| compound | case | theory | remark | result |
|---|---|---|---|---|
| otherwise H-covered Si(001)-2×1 | band of the bend of GeH bonded to Ge and two Si (2 modes per cell) at the reacting site after the step SnH4(g) → SnH3* + H* (at the two atoms of one dimer (bare Ge and bare Ge)), 2.4 nm² cell | r²SCAN+rVV10 | the product may have lower forms | harmonic vibrational frequency (intensity-weighted average) 566 1/cm; ν̃_harm with H replaced by ²H 404 1/cm |
| α-cristobalite SiO2(101) with 4.9 NH2 per nm² | band of the scissor of NH2 bonded to Si (one mode per cell) at the reacting site before the step N-H* + SiMe3(NMe2) → N-SiMe3* + HNMe2, 1.6 nm² cell | rev-vdW-DF2 | such values missed their lab check in r2SCAN+rVV10; one of several forms of this termination | harm. freq. 1519 1/cm |